| crystal | symmetry | system | method | remark | result |
|---|---|---|---|---|---|
| W2MoVTe8 | Pmm2 | Ga substituting for W (site 1 of 2), 1 in 4 | rVV10 | - | average DOS within approximately ±0.4 eV of the Fermi level 0.344 states/eV per atom; spin polarization around the Fermi energy 5.37 %; M_tot per cell 1.323 μ_B; maximum spin magnetic moment on a single atom 1.058 μ_B |
| Y6Te3Se2 | C2/m | - | r2SCAN+rVV10 | - | average DOS within approximately ±0.4 eV of the Fermi level 0.562 states/eV per atom |
| Co1 Fe4 Mn3 | C2/m, monoclinic | neutral hydrogen at an interstitial site, 32-site supercell | r²SCAN | doubtful: the cell may not be fully relaxed | average DOS within approximately ±0.4 eV of the Fermi level 0.798 states/eV per atom; spin polarization around the Fermi energy -43.35 %; M_tot per cell 90.39 μ_B; maximum spin magnetic moment on a single atom 3.508 μ_B |
| ThCr2Si2-type BaRu2As2 | - | - | r²SCAN | - | average DOS within approximately ±0.4 eV of the Fermi level 0.372 states/eV per atom |
| B3 Ni5 | Fmmm, orthorhombic | platinum-for-nickel substitution (4-fold site), sublattice concentration 1/20 | r²SCAN | - | average DOS within approximately ±0.4 eV of the Fermi level 0.487 states/eV per atom |
| L12 Ag3In | - | beryllium-for-silver substitution, sublattice concentration 1/24 | HSE06 | - | average DOS within approximately ±0.4 eV of the Fermi level 0.258 states/eV per atom |
| Ru1 Zr5 | C2/m, monoclinic | hafnium-for-zirconium substitution (13-fold site), sublattice concentration 1/30 | HSE12s | - | average DOS within approximately ±0.4 eV of the Fermi level 0.884 states/eV per atom |
| B2 RhIn | - | chromium-for-rhodium substitution, sublattice concentration 1/16 | PBEsol+SOC | - | average DOS within approximately ±0.4 eV of the Fermi level 0.513 states/eV per atom; M_tot per cell 2.599 μ_B; maximum spin magnetic moment on a single atom 3.177 μ_B; maximum absolute local orbital moment 0.026 μ_B |
| Ag1 Al4 Au3 La2 | P-4m2, tetragonal | - | HSE06 | - | average DOS within approximately ±0.4 eV of the Fermi level 0.436 states/eV per atom |
| Ge2 La1 Mg1 Pt1 | I-4m2, tetragonal | cobalt-for-platinum substitution, sublattice concentration 1/5 | r2SCAN+rVV10 | - | average DOS within approximately ±0.4 eV of the Fermi level 0.319 states/eV per atom |
| Au1 Ni4 Sc1 | F-43m, cubic | neutral nickel-site vacancy, 24-site supercell | HISS | - | average DOS within approximately ±0.4 eV of the Fermi level 0.302 states/eV per atom; spin polarization around the Fermi energy 8.79 %; M_tot per cell 9.486 μ_B; maximum spin magnetic moment on a single atom 0.869 μ_B |
| Al1 V5 | C2/m, monoclinic | - | mBEEF | - | average DOS within approximately ±0.4 eV of the Fermi level 1.035 states/eV per atom |